Cs₂NpF₆ (cesium neptunium fluoride) (P-3m1) | r²SCAN+U | magnitude of the spin contribution to the neptunium magnetic moment in the presence of SOC: 2.45 μ_B | spin contribution to the total magnetic moment with SOC: 2.87 μB per formula unit
intermetallic Ta₃Nb₄ (I4/mmm) | r²SCAN | interband ε_2 at 3 eV: 19 | interband ε_2 at 5 eV: 23
TlHgPS₄ (P2₁/m) | r²SCAN+rVV10 | b-axis hole mass m_h,b: 0.56 mₑ | hole mass 2° off the a-axis: 5.1 mₑ | hole effective mass at 2° from the c* axis: 26 mₑ
Hf5Ge3B (P63/mcm) | r²SCAN | absolute value of eQV_zz/h at the boron nucleus: 0.720 MHz | highest pure quadrupole resonance frequency of boron: 0.360 MHz
Na₅CuO₂(OH)₂ (Pnma) | r²SCAN + spin-orbit coupling | valence-band spin splitting: 0.00 meV | valence-band linear Rashba/Dresselhaus spin-splitting coefficient: 0.00 eV Å | energy separation of the spin-split conduction bands: 0.00 meV | conduction-band spin-splitting constant α: 0.00 eV Å
Hf2PdAu6 (C2/m) | r²SCAN | L* value: 76 | CIELAB a*: 1 | color parameter b*: 2 | chroma C*: 2
intermetallic LaPdAl (Pbcm) | r²SCAN | PDOS(E_F) of lanthanum 5d orbitals per eV per atom of La: 1.12 | PDOS(E_F) of lanthanum 4f orbitals per eV per atom of La: 0.11 | PDOS(E_F) of palladium 4d orbitals per eV per atom of Pd: 0.22 | PDOS(E_F) of aluminum 3p orbitals per eV per atom of Al: 0.49
Sr2Ga3Sn (Fmmm) | r²SCAN | mean Bader basin volume V_Bader of Sr: 21.2 Å³ | mean Bader basin volume V_Bader of Ga: 27.8 Å³ | mean Bader basin volume V_Bader of Sn: 37.2 Å³